Calculated properties

[r2SCAN] InGaZnO4 in the amorphous phase, O atom (bonded to 3 In; 2.58 Å from the defect) at an O vacancy holding one H (charge -1; as H on metal; the missing O was bonded to 1 In, 1 Ga and 1 Zn; nearest metals Ga at 1.4 Å, In at 1.7 Å, Zn at 2.2 Å, Zn at 3.3 Å and In at 3.5 Å) (remark: not checked against measurements; a learned potential made the glass; metals trap two of the electrons, and in HSE06 such forms are almost never as stable as charge +1; without the cell's charged background, about 0.2 eV higher per unit of positive charge; with the core hole its sign may differ): initial-state O 1s core-level binding energy shift relative to the O average in the defect-free film = -0.39 eV, ΔE_B(O 1s, initial state) with respect to the same site in the defect-free cell = -0.19 eV
[r2SCAN] amorphous 3:1:2 indium-gallium-zinc oxide, O atom (bonded to 2 In and 2 Zn; 3.67 Å from the defect) at an O vacancy (charge 0; the missing O was bonded to 2 In and 2 Zn; nearest metals Zn at 1.7 Å, In at 2.0 Å, Zn at 2.3 Å, In at 2.5 Å and In at 3.2 Å) (remark: not checked against measurements; a learned potential made the glass; it may ionize in a larger cell; with the core hole its sign may differ): initial-state O 1s core-level binding energy shift relative to the O average in the defect-free film = 0.42 eV, ΔE_B(O 1s, initial state) with respect to the same site in the defect-free cell = -0.10 eV
[r2SCAN] amorphous Ga2O3, O atom (bonded to 3 Ga; 2.60 Å from the defect) at an O vacancy (charge +2; the missing O was bonded to 3 Ga; nearest metals Ga at 2.0 Å, Ga at 2.1 Å, Ga at 2.7 Å, Ga at 3.0 Å and Ga at 3.0 Å) (remark: not checked against measurements; a learned potential made the glass; without the cell's charged background, about 0.2 eV higher per unit of positive charge; with the core hole its sign may differ): initial-state O 1s core-level binding energy shift relative to the O average in the defect-free film = -0.14 eV, ΔE_B(O 1s, initial state) with respect to the same site in the defect-free cell = 0.45 eV
[r2SCAN] amorphous In-Ga-Zn oxide (In:Ga:Zn = 5:1:6), O atom (bonded to 4 In; 1.71 Å from the defect) at an O vacancy holding one H (charge -1; as H on metal; the missing O was bonded to 4 In; nearest metals In at 1.7 Å, In at 2.2 Å, In at 2.3 Å, In at 2.6 Å and In at 3.7 Å) (remark: not checked against measurements; a learned potential made the glass; it may ionize in a larger cell; metals trap two of the electrons, and in HSE06 such forms are almost never as stable as charge +1; without the cell's charged background, about 0.2 eV higher per unit of positive charge; with the core hole its sign may differ): initial-state O 1s core-level binding energy shift relative to the O average in the defect-free film = 0.20 eV, ΔE_B(O 1s, initial state) with respect to the same site in the defect-free cell = 0.12 eV
[r2SCAN] amorphous 1:3:6 indium-gallium-zinc oxide, O atom (bonded to 1 In, 1 Ga and 1 Zn; 3.63 Å from the defect) at an O vacancy (charge +2; the missing O was bonded to 1 In and 2 Zn; nearest metals In at 2.1 Å, Zn at 2.3 Å, Zn at 3.0 Å, Ga at 3.3 Å and Zn at 3.4 Å) (remark: not checked against measurements; a learned potential made the glass; without the cell's charged background, about 0.2 eV higher per unit of positive charge; with the core hole its sign may differ): initial-state O 1s core-level binding energy shift relative to the O average in the defect-free film = 0.58 eV, ΔE_B(O 1s, initial state) with respect to the same site in the defect-free cell = 0.49 eV
[r2SCAN] amorphous 5:1:3 indium-gallium-zinc oxide, O atom (bonded to 3 In and 1 Zn; 3.89 Å from the defect) at interstitial H (charge -1; as a hydroxyl; nearest metals In at 2.5 Å, In at 2.6 Å, In at 2.6 Å, In at 2.7 Å and Zn at 3.4 Å) (remark: not checked against measurements; a learned potential made the glass; it may ionize in a larger cell; metals trap two of the electrons, and in HSE06 such forms are almost never as stable as charge +1; includes a lasting rearrangement of the glass; without the cell's charged background, about 0.2 eV higher per unit of positive charge; with the core hole its sign may differ): initial-state O 1s core-level binding energy shift relative to the O average in the defect-free film = 0.15 eV, ΔE_B(O 1s, initial state) with respect to the same site in the defect-free cell = 0.22 eV
[r2SCAN] a-InZnO (In:Zn = 2:1), O atom (bonded to 2 In and 2 Zn; 2.68 Å from the defect) at interstitial H (charge -1; as H on metal; nearest metals Zn at 1.7 Å, In at 1.8 Å, Zn at 3.0 Å, In at 3.2 Å and In at 3.3 Å) (remark: not checked against measurements; a learned potential made the glass; usually not the lowest form at this charge; without the cell's charged background, about 0.2 eV higher per unit of positive charge; with the core hole its sign may differ): initial-state O 1s core-level binding energy shift relative to the O average in the defect-free film = -0.12 eV, ΔE_B(O 1s, initial state) with respect to the same site in the defect-free cell = 0.06 eV
[r2SCAN] amorphous In-Ga-Zn oxide (In:Ga:Zn = 1:2:1), O atom (bonded to 2 In and 1 Ga; 2.95 Å from the defect) at an O vacancy (charge +2; the missing O was bonded to 2 In and 1 Ga; nearest metals Ga at 2.0 Å, In at 2.0 Å, In at 2.9 Å, In at 3.4 Å and Ga at 3.5 Å) (remark: not checked against measurements; a learned potential made the glass; includes a lasting rearrangement of the glass; without the cell's charged background, about 0.2 eV higher per unit of positive charge; with the core hole its sign may differ): initial-state O 1s core-level binding energy shift relative to the O average in the defect-free film = -0.14 eV, ΔE_B(O 1s, initial state) with respect to the same site in the defect-free cell = 0.16 eV
[r2SCAN] amorphous In-Ga-Zn oxide (In:Ga:Zn = 3:1:1), O atom (bonded to 3 In and 1 Zn; 3.48 Å from the defect) at interstitial H (charge -1; as H on metal; nearest metals In at 1.8 Å, Ga at 1.8 Å, In at 3.1 Å, Ga at 3.1 Å and In at 3.4 Å) (remark: not checked against measurements; a learned potential made the glass; usually not the lowest form at this charge; without the cell's charged background, about 0.2 eV higher per unit of positive charge; with the core hole its sign may differ): initial-state O 1s core-level binding energy shift relative to the O average in the defect-free film = -0.06 eV, ΔE_B(O 1s, initial state) with respect to the same site in the defect-free cell = -0.05 eV
[r2SCAN] amorphous In-Zn oxide (In:Zn = 1:1), O atom (bonded to 1 In and 3 Zn; 3.10 Å from the defect) at interstitial H (charge -1; as a hydroxyl; nearest metals Zn at 2.4 Å, Zn at 2.6 Å, Zn at 2.7 Å, Zn at 2.7 Å and Zn at 2.9 Å) (remark: not checked against measurements; a learned potential made the glass; it may ionize in a larger cell; metals trap two of the electrons, and in HSE06 such forms are almost never as stable as charge +1; includes a lasting rearrangement of the glass; without the cell's charged background, about 0.2 eV higher per unit of positive charge; with the core hole its sign may differ): initial-state O 1s core-level binding energy shift relative to the O average in the defect-free film = 0.27 eV, ΔE_B(O 1s, initial state) with respect to the same site in the defect-free cell = 0.01 eV
[r2SCAN] amorphous 4:2:3 indium-gallium-zinc oxide, O atom (bonded to 2 In, 1 Ga and 1 Zn; 2.47 Å from the defect) at an O vacancy (charge 0; the missing O was bonded to 2 In and 2 Zn; nearest metals In at 2.1 Å, Zn at 2.1 Å, Zn at 2.6 Å, In at 3.2 Å and In at 3.5 Å) (remark: not checked against measurements; a learned potential made the glass; it may ionize in a larger cell; includes a lasting rearrangement of the glass; with the core hole its sign may differ): initial-state O 1s core-level binding energy shift relative to the O average in the defect-free film = 0.09 eV, ΔE_B(O 1s, initial state) with respect to the same site in the defect-free cell = 0.31 eV
[r2SCAN] a-InGaO (In:Ga = 3:1), O atom (bonded to 2 In and 1 Ga; 2.58 Å from the defect) at interstitial H (charge -1; as a hydroxyl; nearest metals Ga at 2.4 Å, Ga at 2.5 Å, In at 2.7 Å, Ga at 2.8 Å and In at 3.0 Å) (remark: not checked against measurements; a learned potential made the glass; it may ionize in a larger cell; metals trap two of the electrons, and in HSE06 such forms are almost never as stable as charge +1; includes a lasting rearrangement of the glass; without the cell's charged background, about 0.2 eV higher per unit of positive charge; with the core hole its sign may differ): initial-state O 1s core-level binding energy shift relative to the O average in the defect-free film = -0.23 eV, ΔE_B(O 1s, initial state) with respect to the same site in the defect-free cell = 0.12 eV
[r2SCAN] amorphous 2:1:2 indium-gallium-zinc oxide, O atom (bonded to 2 Ga and 1 Zn; 3.49 Å from the defect) at an O vacancy holding one H (charge -1; as H on metal; the missing O was bonded to 1 In, 1 Ga and 1 Zn; nearest metals Ga at 1.8 Å, Zn at 2.0 Å, In at 2.5 Å, Zn at 3.0 Å and Zn at 3.3 Å) (remark: not checked against measurements; a learned potential made the glass; it may ionize in a larger cell; metals trap two of the electrons, and in HSE06 such forms are almost never as stable as charge +1; includes a lasting rearrangement of the glass; without the cell's charged background, about 0.2 eV higher per unit of positive charge; with the core hole its sign may differ): initial-state O 1s core-level binding energy shift relative to the O average in the defect-free film = 0.07 eV, ΔE_B(O 1s, initial state) with respect to the same site in the defect-free cell = 0.39 eV
[r2SCAN] a-InGaO (In:Ga = 1:1), O atom (bonded to 3 In and 1 Ga; 3.26 Å from the defect) at interstitial H (charge -1; as H on metal; nearest metals Ga at 1.6 Å, In at 1.9 Å, Ga at 2.7 Å, In at 2.9 Å and Ga at 3.0 Å) (remark: not checked against measurements; a learned potential made the glass; usually not the lowest form at this charge; without the cell's charged background, about 0.2 eV higher per unit of positive charge; with the core hole its sign may differ): initial-state O 1s core-level binding energy shift relative to the O average in the defect-free film = 0.48 eV, ΔE_B(O 1s, initial state) with respect to the same site in the defect-free cell = 0.03 eV
[r2SCAN] amorphous 1:1:2 indium-gallium-zinc oxide, O atom (bonded to 1 In and 3 Zn; 3.24 Å from the defect) at interstitial H (charge +1; as a hydroxyl; nearest metals Zn at 2.2 Å, Zn at 2.5 Å, Zn at 2.5 Å, In at 2.7 Å and Zn at 3.1 Å) (remark: not checked against measurements; a learned potential made the glass; without the cell's charged background, about 0.2 eV higher per unit of positive charge; with the core hole its sign may differ): initial-state O 1s core-level binding energy shift relative to the O average in the defect-free film = 0.54 eV, ΔE_B(O 1s, initial state) with respect to the same site in the defect-free cell = 0.12 eV
[r2SCAN] a-InGaO (In:Ga = 1:2), O atom (bonded to 3 Ga; 3.58 Å from the defect) at an O vacancy holding one H (charge -1; as H on metal; the missing O was bonded to 4 Ga; nearest metals Ga at 1.7 Å, Ga at 2.0 Å, Ga at 2.2 Å, Ga at 2.2 Å and Ga at 3.3 Å) (remark: not checked against measurements; a learned potential made the glass; it may ionize in a larger cell; metals trap two of the electrons, and in HSE06 such forms are almost never as stable as charge +1; without the cell's charged background, about 0.2 eV higher per unit of positive charge; with the core hole its sign may differ): initial-state O 1s core-level binding energy shift relative to the O average in the defect-free film = 0.59 eV, ΔE_B(O 1s, initial state) with respect to the same site in the defect-free cell = 0.10 eV
[r2SCAN] a-InZnO (In:Zn = 1:5), O atom (bonded to 1 In and 3 Zn; 3.96 Å from the defect) at an O vacancy holding two H (charge 0; as two H on metals; the missing O was bonded to 1 In and 3 Zn; nearest metals Zn at 2.0 Å, Zn at 2.1 Å, In at 2.4 Å, Zn at 2.6 Å and Zn at 2.6 Å) (remark: not checked against measurements; a learned potential made the glass; with the core hole its sign may differ): initial-state O 1s core-level binding energy shift relative to the O average in the defect-free film = 0.24 eV, ΔE_B(O 1s, initial state) with respect to the same site in the defect-free cell = 0.10 eV
[r2SCAN] a-GaZnO (Ga:Zn = 1:5), O atom (bonded to 1 Ga and 2 Zn; 2.64 Å from the defect) at interstitial H (charge -1; as H on metal; nearest metals Zn at 1.6 Å, Zn at 1.8 Å, Zn at 2.6 Å, Ga at 2.9 Å and Zn at 3.2 Å) (remark: not checked against measurements; a learned potential made the glass; usually not the lowest form at this charge; without the cell's charged background, about 0.2 eV higher per unit of positive charge; with the core hole its sign may differ): initial-state O 1s core-level binding energy shift relative to the O average in the defect-free film = -0.58 eV, ΔE_B(O 1s, initial state) with respect to the same site in the defect-free cell = -0.21 eV
[r2SCAN] a-InGaO (In:Ga = 1:5), O atom (bonded to 3 Ga; 3.06 Å from the defect) at an O vacancy holding one H (charge +1; as H on metal; the missing O was bonded to 3 Ga; nearest metals Ga at 1.9 Å, Ga at 2.1 Å, Ga at 2.3 Å, In at 3.0 Å and Ga at 3.4 Å) (remark: not checked against measurements; a learned potential made the glass; without the cell's charged background, about 0.2 eV higher per unit of positive charge; with the core hole its sign may differ): initial-state O 1s core-level binding energy shift relative to the O average in the defect-free film = 1.11 eV, ΔE_B(O 1s, initial state) with respect to the same site in the defect-free cell = 0.45 eV
[r2SCAN] amorphous 10:1:1 indium-gallium-zinc oxide, O atom (bonded to 3 In; 2.86 Å from the defect) at an O vacancy holding one H (charge -1; as H on metal; the missing O was bonded to 4 In; nearest metals In at 2.2 Å, In at 2.4 Å, In at 2.5 Å, In at 2.6 Å and In at 2.6 Å) (remark: not checked against measurements; a learned potential made the glass; it may ionize in a larger cell; metals trap two of the electrons, and in HSE06 such forms are almost never as stable as charge +1; without the cell's charged background, about 0.2 eV higher per unit of positive charge; with the core hole its sign may differ): initial-state O 1s core-level binding energy shift relative to the O average in the defect-free film = -0.28 eV, ΔE_B(O 1s, initial state) with respect to the same site in the defect-free cell = -0.28 eV
[r2SCAN] In2O3 in the amorphous phase, O atom (bonded to 4 In; 3.77 Å from the defect) at an O vacancy holding two H (charge +2; as one H on metal and a hydroxyl; the missing O was bonded to 4 In; nearest metals In at 1.9 Å, In at 2.2 Å, In at 2.3 Å, In at 2.5 Å and In at 3.7 Å) (remark: not checked against measurements; a learned potential made the glass; without the cell's charged background, about 0.2 eV higher per unit of positive charge; with the core hole its sign may differ): initial-state O 1s core-level binding energy shift relative to the O average in the defect-free film = 0.20 eV, ΔE_B(O 1s, initial state) with respect to the same site in the defect-free cell = 0.05 eV